Task: estimate the LAK with a full core hole on r²SCAN geometries result for an O atom (neighbours Ga at 1.80 Å (which has 4 O), Zn at 1.99 Å (4 O), Zn at 2.04 Å (5 O)) in amorphous InGaZnO<sub>4</sub> (defect-free, quenched sample 1, rearranged to a lower form, 1 eV broadening, energy scale calibrated to ZnO's measured peak) (remark: not checked against measurements; a learned potential made the glass).
Answer: X-ray absorption cross-section σ at O K-edge peak 1 of 2 0.93 Mb and σ<sub>abs</sub> at O K-edge peak 2 of 2 0.88 Mb

Task: estimate the r²SCAN+rVV10 result for a free-standing (110) film of 4 cation layers cut from non-polar orthorhombic (Pbcn) HfO2 (indexed on a 4.9 × 5.7 × 5.2 Å cell, with 2 H2O taken up on each face per 39 Å² cell) (remark: not checked against measurements).
Answer: expansion (+) or contraction (−) of the 1–2 cation layer spacing relative to bulk (numbering starts at the outermost layer, both faces averaged) 0.0 % and expansion (+) or contraction (−) of the 2–3 cation layer spacing relative to bulk (numbering starts at the outermost layer, both faces averaged) 0.1 %

Q: What does DD-PBE0 on HSE06 geometries give for Al substituting for Si in alpha-quartz silicon dioxide (charge 0, spin 1/2, about C1 symmetry, nucleus: Si with 4 O at 1.60 to 1.62 Å, 3.56 Å from the atom with the most spin) (remark: HSE06, which gave the structure, may spread the hole too far; the isotropic part lacks core polarization)?
A: The isotropic hyperfine interaction with the ²⁹Si nucleus is 2.29 MHz and the anisotropic ²⁹Si hyperfine constant b (A∥ = a + 2b) is -0.37 MHz.

Task: estimate the r²SCAN ΔSCF result for a substitutional Rh dopant in c-silicon (charge +1, atom: Si with 1 Rh at 2.33 Å and 3 Si at 2.37 Å, 2.3 Å from the defect) (remark: such values missed their lab check; one k-point can split like atoms by about 0.3 eV; the frozen core may make Si's shifts 10 to 20% too large).
Answer: ΔE<sub>B</sub>(Si 2p) relative to the perfect crystal 0.36 eV, initial-state component of the silicon 2p XPS chemical shift, referenced to the defect-free host 0.49 eV and core-hole screening component of the silicon 2p XPS chemical shift vs. the defect-free crystal -0.13 eV

Task: estimate the RPBE result for the (21-31) twin boundary in hcp Ru (remark: not checked against measurements).
Answer: work of separation per unit area 4.26 J/m²